Cd5Sn (space group P-6m2) | r2SCAN+rVV10 | magnetic moment per atom: 0.0 μB/atom
HoAu2Zn9(2 1 1) surface (space group I4_1/amd) | DFT-r2SCAN | surface formation energy: 1.2 J m⁻²
AgMgF3 (space group R-3c) | PBE0 | PBE0 band gap: 5.03 eV
NaGaSiO4(1 1 1) surface (space group Pna2_1) | DFT-r2SCAN (remark: may be polar) | surface formation energy: 1.4 J m⁻²
Cu8As(0 0 1) surface (space group Cmcm) | DFT-r2SCAN | surface formation energy: 1.2 J m⁻²
SnIrSe (space group P21/c) | DFT-r2SCAN | B0: 131 GPa
elemental phosphorus (space group C2/m) | DFT-HSE06 | calculated smallest valence-to-conduction band separation at the same k-point: 3.74 eV [measured: P (black phosphorus, Cmce): band gap = 0.3 eV (direct)]
Ca3ScAlSi3O12 (space group Ia-3) | r2SCAN+U | modulus of rigidity: 93 GPa | E-modulus: 233 GPa
Ca3Ga2P4 (space group C2/c), temperature: 1200 | PET-MAD, by classical dynamics | mean linear thermal expansion coefficient from 300 to 1200 K by molecular dynamics with a universal interatomic potential: 15.0 10⁻⁶/K
La3V2N6 (space group I4/mmm) | DFT-r2SCAN | elongation of the equilibrium crystal shape: 1 | Wulff shape flatness: 1.47 | fraction of the Wulff shape covered by the predominant {hkl} family: 37 % | area-weighted mean surface energy from the Wulff construction: 1.12 J m⁻² | formation energy of a 5 nm nanoparticle: -1.404 eV per atom | particle sphericity from the Wulff construction: 0.91
BaIn2Sb4 (space group P2_1/c) | DFT-HSE06 | calculated electronic band gap: 0.8 eV [measured: BaIn2Sb4 (Pnma): band gap = 0.1 eV (approximate)]
alpha-silver orthovanadate | DFT-r2SCAN | B0: 71 GPa
BaNd2NiO5 (space group Immm) | r2SCAN+U (remark: 4f levels left out) | calculated electronic band gap: 2.6 eV
Y3Si6N11 (space group P4bm), start: r²SCAN | GW (G0W0@r2SCAN) | calculated electronic band gap: 4.8 eV
NaBa4Ga2B8O18Br3 (space group P4_2nm) | DFT-r2SCAN | formation enthalpy: -2.7 eV per atom
Cu2Nb3Se6 (space group Cmc2_1) | r2SCAN+rVV10 | B0: 88 GPa
ScMg5Ga2 (space group Immm) | r2SCAN+rVV10 | formation enthalpy: -0.1 eV per atom
TbPtAs (space group P6_3/mmc) | DFT-r2SCAN | V/N: 20 Å3/atom
BaLaAlO4 (space group P2_12_12_1) | r2SCAN (on a learned potential's structures, which DFT didn't relax again where its forces were small, with any size correction from that potential's own relaxations) | helium interstitial migration energy along the most favorable pathway: 0.76 eV
CdZr(AsO4)2 (space group I-4m2) | r2SCAN+rVV10 | V/N: 12 Å3/atom
Ag2MgGeTe4 (space group I-42m), neutral vacancy on the Te sublattice (V_Te) | r2SCAN+rVV10 | change in net spin moment caused by a single vacancy: 0.00 μ_B
SrGa4O7 (space group C2/c) | DFT-r2SCAN | B0: 102 GPa
Ga2SiTe (space group I-42d) | an optimally tuned hybrid (PBE-based) | tuned percentage of short-range HF exchange: 23.0 % | position variance ⟨r²⟩ − ⟨r⟩² of the tuning Wannier function: 2.78 Å²
ordered Mg0.4Cd0.2Zn0.4S (space group Cmc2_1) | DFT-r2SCAN | magnetic moment per atom: 0.0 μB/atom